First-principles data

According to harmonic transition-state theory on rev-vdW-DF2, the reaction Al(EtCp)Cl2* → Al(EtCp)Cl* + Cl* on Al-terminated RuAl(100) (remark: this method missed its lab check on barriers; the saddle has no imaginary mode on a rigid slab) has a log10 of the forward rate constant in s⁻¹ (200 °C) of 9.0, a log10 of the forward rate constant in s⁻¹ (300 °C) of 9.8, a log10 of the forward rate constant in s⁻¹ (400 °C) of 10.4, a log10 of the backward rate constant in s⁻¹ (300 °C, per site at unit coverages) of 12.1 and a log10 of the reaction probability per collision from the gas (300 °C) of 0.0.